First-principles data

Formula	Case	Theory	Remark	Result
reaction cyclo[CH(Si)CHCHCHCH]* → (Cp)* + Si* on Si/Ti-terminated Ti5Si3(0001)	-	rev-vdW-DF2	this method missed its lab check; the program warned about an electronic state	activation energy from the adsorbed reactant 0.05 eV
reaction Rh(EtCp)(cod)* → Rh(cyclo[C(CHCH3)CHCHCHCH])(cod)* + H* on Rh(211) precovered with 7.3 CO per nm²	1.78 nm² cell, cod: 1,5-cyclooctadiene	r²SCAN+rVV10//rev-vdW-DF2	the same calculation in rev-vdW-DF2 missed its lab check on clean surfaces' barriers; the barrier may be too high, as the path starts above the reactants' lowest state; the slab's lower magnetic state isn't used	activation energy from the adsorbed reactant 1.08 eV; Ea,app (from the gas-phase reactant) -1.66 eV; coverage-induced shift of the transition-state energy from its clean-surface value, both relative to the gas phase 1.77 eV
fragmentation of CHC* into surface-bound CH and C on the silicon/titanium-terminated (131) plane of C54 TiSi₂ (unit cell with a < b < c)	-	RPBE//rev-vdW-DF2	-	activation energy from the adsorbed reactant 1.37 eV
Hf(NH₃)I*-to-Hf(NH₂)(HI)* step over the Hf/N-terminated HfN(100) facet	-	optB88-vdW//rev-vdW-DF2	the same calculation in rev-vdW-DF2 missed its lab check; probably too high; only an estimate, as no saddle converged; a reactant or product has no intact minimum	activation energy from the adsorbed reactant 0.96 eV
CH₃_ads → CH₂_ads + H_ads on aluminum-terminated Ni₂Al₃(101̄1)	-	r²SCAN+rVV10//rev-vdW-DF2	the same calculation in rev-vdW-DF2 missed its lab check	activation energy from the adsorbed reactant 1.56 eV
elementary reaction Si₃H₈* → SiH₃SiH₂SiH₂* + H* on Si-terminated WSi₂(112) (tetragonal phase) at a preadsorbed Si coverage of 9.6 nm⁻²	slab area 1.24 × 10⁻¹⁴ cm² per cell	rev-vdW-DF2	this method missed its lab check on clean surfaces' barriers	activation energy from the adsorbed reactant 0.39 eV; Ea,app (from the gas-phase reactant) -0.40 eV; coverage-induced shift of the transition-state energy from its clean-surface value, both relative to the gas phase -0.12 eV
surface reaction Ir(CH₂CHCH₂)₃_ads → Ir(CH₂CHCH₂)₂(CH₂CHCH)_ads + H_ads on Ir(211) with 7.7 × 10¹⁴ cm⁻² of preadsorbed NH	slab area 1.82 × 10⁻¹⁴ cm² per cell	optB88-vdW//rev-vdW-DF2	the same calculation in rev-vdW-DF2 missed its lab check on clean surfaces' barriers; the layer rearranges into a higher form than its reference, and a lower one may exist	activation energy from the adsorbed reactant 0.36 eV; Ea,app (from the gas-phase reactant) -1.37 eV; coverage-induced shift of the transition-state energy from its clean-surface value, both relative to the gas phase 3.77 eV
reaction Ru(CH2CHCHCH2)(PhEt)* → Ru(PhEt)* + CH2CHCHCH2* on Ru(0001) precovered with 5.0 O per nm²	1.59 nm² cell, PhEt: ethylbenzene	rev-vdW-DF2	this method missed its lab check on clean surfaces' barriers; a pose with a barely broken bond is lower; an adsorbed state may be short-lived; the barrier may be far too high, as the path may not begin at the reactant's lowest pose; DFT didn't follow the whole path	activation energy from the adsorbed reactant 1.14 eV
Cl loss from NbCl₅* to give NbCl₄* and Cl* on the Si-terminated (101̄2) facet of NbSi₂ already carrying 5.2 I adatoms per nm²	slab area 1.53 × 10⁻¹⁴ cm² per cell	RPBE//rev-vdW-DF2	only an estimate, as no saddle converged; the reactant is unbound in this method, so this means little	activation energy from the adsorbed reactant 0.35 eV
SiClI₂_ads → SiI₂_ads + Cl_ads on silicon-terminated Mo₅Si₃(110)	-	rev-vdW-DF2	this method missed its lab check	activation energy from the adsorbed reactant 0.57 eV
reaction Sc(N(CH3)2)3* → Sc(N(CH3)2)2* + N(CH3)2* on Al/Sc-terminated Al3Sc(111) precovered with 15.3 Al per nm²	slab area 2.03 × 10⁻¹⁴ cm² per cell	RPBE//rev-vdW-DF2	the surface itself rearranges; an adsorbed state may be short-lived; only an estimate, as no saddle converged	activation energy from the adsorbed reactant 0.96 eV
MoO₂Cl₂(a) → MoOCl₂(a) + O(a) on the Mo(321) surface with a preadsorbed chlorine density of 7.2 atoms/nm²	slab area 1.11 × 10⁻¹⁴ cm² per cell	optB88-vdW//rev-vdW-DF2	the same calculation in rev-vdW-DF2 missed its lab check on clean surfaces' barriers; the layer rearranges into a higher form than its reference, and a lower one may exist	activation energy from the adsorbed reactant 0.51 eV; Ea,app (from the gas-phase reactant) -2.65 eV; coverage-induced shift of the transition-state energy from its clean-surface value, both relative to the gas phase 3.15 eV